Computed values

r²SCAN+rVV10 run on C4H10ONBr [P2_1/c] finished: mass per unit volume = 1.83 g/cm3, energy relative to competing phases = 153 meV atom⁻¹, cohesive energy (E_coh) = 4.05 eV atom⁻¹
r²SCAN+rVV10 run on CdMg2S3 [Fdd2] finished: mass per unit volume = 3.06 g/cm3, energy relative to competing phases = 39 meV atom⁻¹, cohesive energy (E_coh) = 3.72 eV atom⁻¹
r²SCAN+D4 run on SmTe3 [Cmcm] finished: mass per unit volume = 7.16 g/cm3, energy relative to competing phases = -20 meV atom⁻¹, DOS(E_F) = 0.20 per eV per atom
DFT (PBEsol) run on GaPt [P6_3/mmc] finished: mass per unit volume = 13.19 g/cm3, energy relative to competing phases = 26 meV atom⁻¹, DOS(E_F) = 0.24 per eV per atom